r2SCAN meta-GGA run on tetragonal AgZnIn4 in P4/nbm finished: calculated E_gap = 0.00 eV
HSE06 hybrid DFT run on Cs2NaPd3IrTe6 in R-3m finished: calculated E_gap = 1.18 eV